Computed values

ditungsten trinitride in C2/m by r²SCAN → E_form -0.39 eV per atom
RbY(SeO3)2 in Pnma by r²SCAN → E_form -1.94 eV per atom
MgNi4Ga3 in R-3m by PBEsol → E_form -0.39 eV per atom
Ti3V2Ge3 in P63/mcm by PBEsol → E_form -0.68 eV per atom
calcium oxalate in Pmna by r2SCAN+rVV10 → E_form -1.98 eV per atom [measured: CaC2O4 (phase not stated): formation enthalpy -1360.6 kJ/mol (single crystal, 298 K)]
LaMgGa in P-62m by r²SCAN → E_form -0.55 eV per atom
anti-Ruddlesden–Popper Ca4As2O in I4/mmm by r2SCAN+rVV10 → E_form -1.98 eV per atom
AlSiP in P3m1 by r²SCAN → E_form -0.44 eV per atom
SrNi4Sn2 in I4/mcm by PBEsol → E_form -0.34 eV per atom
calcium hydride iodide in P4/nmm by r2SCAN+rVV10 → E_form -1.31 eV per atom
double perovskite barium indium niobate by r²SCAN → E_form -2.90 eV per atom
Ni2HfSb in P63/mmc by PBEsol → E_form -0.57 eV per atom